Computed values

1. B2PSb in R3m, rhombohedral: M06-SX calculated minimum direct band gap 1.777 eV